Calculated properties

When GaTlIr2Fe2Hf2 (P-4m2) is calculated with DFT-PBEsol, the volume is 15.2 Å³/atom.
When LiPAsN (I212121) is calculated with BEEF-vdW (remark: doubtful: it includes the strain energy of another functional's geometry), the energy of formation is -0.25 eV/atom.
We ran DFT-PBEsol on TaZrScO6 (P-31c) (in the ScTiTaO6 lattice) and found that its elastic Debye temperature is 551.2 K.
We ran DFT-PBEsol on Hf2LaKO6 (Fm-3m) and found that its energy of formation is -3.31 eV/atom.
We ran DFT-PBEsol on MnNiBa6 (P-31c) (remark: not the ground state) and found that its transverse speed of sound in a polycrystal is 1.292 km/s and its elastic Debye temperature is 119.3 K.
We ran SG4 on AlScK2F4Cl4 (I4/mmm) and found that its volume is 20.2 Å³/atom.
When GaInCdGeN4 (I-4) (-3% [100] uniaxial strain) is calculated with DFT-r2SCAN, the theoretical band gap is 1.01 eV.
We ran PET-OMat-S (machine-learned potential) on Pd3Ir3Fe (Cm) (remark: not the ground state) and found that its bulk modulus is 110 GPa.